- orthorhombic NbRh (100) surface in Pmma, 13.6 Å film: r2SCAN meta-GGA mean distance to the nearest neighbour 2.657 Å, distance between the film's outermost nuclei 11.61 Å, shortest distance between two atoms 2.630 Å
- monoclinic SeTi2 (100) surface in C2/m, 13.7 Å film: r2SCAN+SOC work function 4.13 eV
- tetragonal ordered ZrPdCuGa0.5Al0.5 in P-4m2, neutral palladium antisite on the copper site (PdCu), 32-atom cell, from the pure elements: HSE06 hybrid DFT (remark: doubtful: it includes the strain energy of another functional's geometry) formation energy -0.83 eV
- chalcopyrite-type zinc germanium diphosphide, iridium-on-germanium substitution (IrGe), 1 in 8: vdW-DF-cx (remark: doubtful: the moment doesn't fit the electron count, so bands are partly filled on this k-mesh) net spin moment of the cell 0.768 μB, largest spin moment on one atom 0.268 μB
- D022 vanadium trialuminide, magnesium-on-aluminum substitution (Mg_{Al}) (site 1 of 2), 1 in 27: HISS density of states within about 0.4 eV of the Fermi level 0.241 states/eV per atom
- trigonal Al3Pt2 in P-3m1, silicon-on-platinum substitution (SiPt), 1 in 18: DFT (PBEsol) (remark: doubtful) substitution energy 3.23 eV
- orthorhombic AsIn2N in Pmc21, neutral indium vacancy defect (VIn) (site 1 of 2), 32-atom cell: r2SCAN meta-GGA largest shift of a host atom 0.548 Å
- Y2Sc4AlIn3N10 in C2: SevenNet-0 (machine-learned potential) shear modulus (Hill average) 81.64 GPa, Young's modulus (Hill average) 211.5 GPa, highest zone-centre vibration of the computed cell 600.0 cm⁻¹, energy of mixing from YSc2In2N5 and YSc2Al2N5 in the C2/m structure 8.241 meV/atom, Poisson's ratio (Hill average) 0.295, longitudinal speed of sound in a polycrystal 6.933 km/s
- hexagonal Au3CaZn3 (11-20) surface in P63/m, 8.3 Å film: DFT-LDA work function 3.90 eV
- monoclinic ordered LuAl0.25Ga0.75C in Cm: PET-MAD-S 1.6 (machine-learned potential) formation energy -0.53 eV per atom
- orthorhombic Ge4Pd3RhY2 in C222: HSE06 hybrid DFT density of states within about 0.4 eV of the Fermi level 0.376 states/eV per atom
- IrInO4 in I41md: HSE06 hybrid DFT calculated band gap 0.00 eV
- rhombohedral AsCaHZn (11-20) surface in R-3m, 6.1 Å film: DFT (PBEsol) electron affinity 3.32 eV
- theta-tantalum(III) nitride in P-6m2, rhodium-on-tantalum substitution (RhTa), 1 in 18: r2SCAN+rVV10 substitution energy 3.92 eV
- rhombohedral As2SSe2 in R-3m, nanosheet, 3 layers: HSE06+D3 ionization energy 5.44 eV
- orthorhombic lithium zirconium oxide (100) surface in Cmmm, 10.5 Å film: HSE06 hybrid DFT mean distance to the nearest neighbour 1.984 Å, distance between the film's outermost nuclei 8.584 Å, shortest distance between two atoms 1.818 Å